Calculations on rhombohedral Fe9 Hf2 Sc1 [R3̄m] (-1.5% [0001] uniaxial strain) with vdW-DF2 yield a net moment of 0.92 μB/atom.